{"compound": "TaSi2", "space_group": "P6222", "system": "B interstitial defect (B_i), under 1 bar each of B2H6 and H2, if no compound forms", "method": "r2SCAN+rVV10 on rescaled r2SCAN geometries", "remark": "not checked against measurements", "log10 of the equilibrium concentration of dissolved B in atoms per host atom at 100 °C": -14.7, "log10 of the equilibrium concentration of dissolved B in atoms per host atom at 400 °C": -6.1, "log10 of the equilibrium concentration of dissolved B in atoms per host atom at 800 °C": -2.0}
{"compound": "NbC", "space_group": "Fm-3m", "system": "B interstitial defect (B_i), under 1 bar each of B2H6 and H2, if no compound forms", "method": "r²SCAN", "remark": "not checked against measurements; the defect's cell may have distorted, which slightly raises its energy", "log10 of the equilibrium concentration of dissolved B in atoms per host atom at 100 °C": -37.6, "log10 of the equilibrium concentration of dissolved B in atoms per host atom at 400 °C": -18.4, "log10 of the equilibrium concentration of dissolved B in atoms per host atom at 800 °C": -9.3}